Computed values

[PBEsol ΔSCF on r2SCAN geometries] AlN, Sc_Al-S_N complex, charge +1, atom: Sc with 4 N at 2.02 to 2.38 Å and 1 S at 2.42 Å, part of the defect (remark: such values missed their lab check, which had only other elements): core-level Sc 2p binding-energy shift (relative to Sc on Al's site at charge 0) = 0.32 eV
[optB88-vdW//rev-vdW-DF2] Ru(tmm)(CO)3 adsorbed on Ru(10-15) precovered with 8.9 O per nm², 1.69 nm² cell, tmm: trimethylenemethane (remark: the same calculation in rev-vdW-DF2 missed its lab check on clean surfaces; the layer rearranges into a higher form than its reference, and a lower one may exist; an adsorbed state may be short-lived; it may split as it lands; the layer has a lower arrangement that the search missed; the search may have missed a lower arrangement of the layer): change in adsorption energy from the clean surface (positive if weaker) = 1.87 eV
[r²SCAN] amorphous In-Zn oxide (In:Zn = 2:1), O atom (bonded to 3 In; 3.06 Å from the defect) at an O vacancy holding one H (charge -1; as H on metal; the missing O was bonded to 3 In; nearest metals In at 1.7 Å, In at 1.9 Å, In at 2.2 Å, In at 3.3 Å and In at 3.7 Å) (remark: not checked against measurements; a learned potential made the glass; it may ionize in a larger cell; metals trap two of the electrons, and in HSE06 such forms are almost never as stable as charge +1; without the cell's charged background, about 0.2 eV higher per unit of positive charge; with the core hole its sign may differ): initial-state O 1s binding-energy shift (relative to its element's mean in the defect-free film) = -0.20 eV, initial-state O 1s binding-energy shift (relative to the same atom without the defect) = 0.20 eV
[r2SCAN ΔSCF on HSE06 geometries] bilayer of a-HfO2 on top of a-SiO2, Si atom (bonded to 4 O at 1.57 to 1.64 Å; bonded to the added O; 0.3 Å into the amorphous SiO2 from the interface) at interstitial O (charge -2; 1.1 Å into the amorphous HfO2 from the interface) in a stack (remark: atoms' shifts narrowly missed their lab check; one small model of the interface; the frozen core made Si's shifts 12% too large in test molecules): core-level Si 2p binding-energy shift (relative to the mean line inside the amorphous SiO2 without the defect) = -1.91 eV
[optB88-vdW//rev-vdW-DF2] the reaction H2O2* → OOH* + H* on Mo(110) precovered with 10.7 O per nm², 1.12 nm² cell (remark: the same calculation in rev-vdW-DF2 missed its lab check on clean surfaces' barriers; the layer has a lower arrangement that the search missed; only an estimate, as no saddle converged; the clean surface's value is doubtful): energy of the transition state less that on the clean surface, both relative to the gas = 0.84 eV
[rev-vdW-DF2//r2SCAN+rVV10] amorphous Ta2O5 with a surface OH concentration of 4.7 per nm², reaction O-H* + O-Ti(NMe2)3* → (O)2Ti(NMe2)2* + HNMe2 (later ligand exchange; following O-H* + Ti(NMe2)4 → O-Ti(NMe2)3* + HNMe2; the grafted Ti is bonded to two O and one OH of the surface), surface supercell of 1.27 nm² (remark: not checked against measurements; one patch of a glass that a learned potential made): reaction energy (to the separated products) = -0.32 eV, reaction energy (to the adsorbed products, before desorption) = -0.63 eV, desorption energy of the gaseous product = 0.31 eV
[r2SCAN-D4//ωB97X-D3(BJ)] protolysis of Al(N(CH3)2)3 by CH3SH in the gas phase, giving Al(N(CH3)2)2(CH3S) and HN(CH3)2 (remark: the same calculation in ωB97M-V missed its lab check on activation energies; the saddle lies below the separated products): activation enthalpy at 298 K (from separated reactants, singlet path) = -32.3 kJ/mol
[PBEsol on HSE06 geometries] HfO2 [Pca21], F on O's site next to a vacancy of O, charge 0, spin 1/2, on the O site with 3 Hf at a mean 2.10 Å and the O site with 4 Hf at a mean 2.18 Å, about C1 symmetry, nucleus: O with 3 Hf at 2.03 to 2.12 Å, 4.37 Å from the atom with the most spin (remark: the electron may be partly the host's own): isotropic ¹⁷O hyperfine coupling a = -4.68 MHz, axial ¹⁷O hyperfine coupling b (A∥ = a + 2b) = -1.55 MHz, quadrupole coupling eQVzz/h of ¹⁷O = 1.22 MHz, net spin on the atom (in its Voronoi cell) = 0.024 electrons
[optB88-vdW//rev-vdW-DF2] W(CH3)6(ads) on Si-terminated t-WSi2(112) (W precoverage = 18.5 nm⁻²), A = 1.24 nm² (remark: the same calculation in rev-vdW-DF2 missed its lab check on clean surfaces; an adsorbed state may be short-lived; it may split as it lands; the layer is metastable; it binds differently on the clean surface): change in adsorption energy from the clean surface (positive if weaker) = -3.35 eV
[DD-r2SCAN] monoclinic ZrO2 [#14], Y_Zr-Ge_Zr complex, energetically preferred configuration in each charge state (remark: not checked against measurements): relaxation volume (charge -1, Fermi level at the valence band top) = 4.0 Å³, relaxation volume (charge -1, Fermi level at the conduction band bottom) = 3.6 Å³, slope of the formation energy with tensile biaxial strain in the (001) plane (charge -1, Fermi level at the valence band top) = 61 meV/%, slope of the formation energy with tensile strain under uniaxial stress along [100] (charge -1, Fermi level at the valence band top) = -59 meV/%
[r2SCAN+rVV10] Li/Ta co-doped rocksalt GaN with 12.5% Li and 12.5% Ta on the cation sites, no applied stress, one SQS realization with cell contents Ga36Li6Ta6N48 (remark: not checked against measurements): lattice constant a = 4.253 Å
[LAK on r2SCAN geometries] amorphous In-Ga-Zn-O (In:Ga:Zn = 3:1:1), In atom (bonded to 4 O and 1 H; to 5 O without the defect; 1.79 Å from the defect) at an O vacancy holding one H (charge +1; as H on metal; the missing O was bonded to 2 In and 2 Zn; nearest metals Zn at 1.5 Å, In at 2.2 Å, In at 2.3 Å, Zn at 2.3 Å and Zn at 3.4 Å) (remark: such values missed their lab check, which had only other elements; a learned potential made the glass): quadrupole coupling C_Q of ¹¹⁵In = -319 MHz